DFT results

According to DD-RSH-CAM, Li2CdSiS2Se2 (Pm) has an onset of strong absorption (10 per μm) of 4.560 eV, a reflectance at 589 nm of 14.26 %, a refractive index at 589 nm of 2.214, an extinction coefficient at 589 nm of 0.000, a refractive index at 193 nm of 2.682 and an extinction coefficient at 193 nm of 1.091.
At the DFT-LDA level, monoclinic Nb3NiO8 (Cm, monoclinic) shows a calculated band gap of 0.00 eV.
According to HSE06 hybrid DFT, rhombohedral CoCr2TiSe6 (R3, rhombohedral) (remark: doubtful: the run may have ended in a false, metastable or unconverged electronic or spin state) has a net moment of 0.50 μB/atom.
At the HLE16 level, LiCuZnHfS4 (P222) (-2% uniaxial strain along [010]) shows a calculated band gap of 1.89 eV.
At the HSE06 hybrid DFT level, trigonal LiScTe2 (P-3m1, trigonal) shows a calculated band gap of 1.24 eV.
According to HSE06 hybrid DFT, tetragonal CaBiSe2F (P4/nmm, tetragonal) has a density of 5.929 g/cm³, a mean distance to the nearest neighbour of 2.592 Å, a lattice constant a of 4.050 Å, a lattice constant c of 14.55 Å and a mean distance from the Ca site to its 4 nearest neighbours of 2.401 Å.
At the r2SCAN meta-GGA level, monoclinic Au3Ag4In2 (C2/m, monoclinic) shows a density of states within about 0.2 eV of the Fermi level of 0.291 states/eV per atom, a shear modulus (Hill average) of 22.73 GPa, a Young's modulus (Hill average) of 63.69 GPa, a Poisson's ratio (Hill average) of 0.401, a longitudinal speed of sound in a polycrystal of 3.297 km/s and a transverse speed of sound in a polycrystal of 1.340 km/s.
According to PBEsol+D3, trigonal CdSnCl6 (P312, trigonal) has a volume of 23.5 Å³/atom.
At the DFT-LDA level, tetragonal ordered YGa0.5Al0.5 (P4/mmm, tetragonal) shows a calculated band gap of 0.00 eV.
At the rVV10 level, rhombohedral niobium(IV) sulfide (R-3m, rhombohedral) (uniaxial strain ∥ [1-100]: +3%) shows a volume of 20.8 Å³/atom.
According to r2SCAN meta-GGA, Ga2Mg5Bi (I4/mmm) (+1.6% biaxial strain in the (001) plane) has a density of states within about 0.2 eV of the Fermi level of 0.375 states/eV per atom, an energy relative to the unstrained cell of 2.786 meV/atom and a mean in-plane stress, positive in tension of 1.245 GPa.
According to WC, ScAlO3 (P21/m) has a calculated smallest direct gap of 5.075 eV.
At the evGW@r2SCAN level, orthorhombic stannous iodide (Pnma, orthorhombic) shows a calculated band gap of 3.13 eV. Experimentally, SnI2 (C2/m) has a band gap of 2.4 eV.
According to GW (G0W0@r2SCAN), monoclinic ordered In0.4Al0.6N (C2/m, monoclinic) (+2% biaxial strain parallel to (001)) has a calculated band gap of 3.03 eV.
At the PET-OMat-S+D3(BJ) (machine-learned potential) level, hexagonal ordered Li3As0.5Sb0.5 (P-6m2, hexagonal) shows a bulk modulus of 36 GPa.
At the DFT (PBE) level, V3Co2Al (Fd-3m) shows a calculated gap between filled and empty bands at the mesh's k-points, which can be wider than the band gap (0 if under 0.1 eV) of 0.00 eV.